First-principles data

(CH3)2NNH2 adsorbed on Mo(110) precovered with 10.7 O per nm², 1.12 nm² cell by rev-vdW-DF2 (remark: the layer rearranges into a higher form than its reference, and a lower one may exist; the layer has a lower arrangement that the search missed) -> closest N(ads)–Mo(surf) contact 2.30 Å, C-N bond length of the adsorbed species 1.49 Å, N–N bond length in the adsorbate 1.48 Å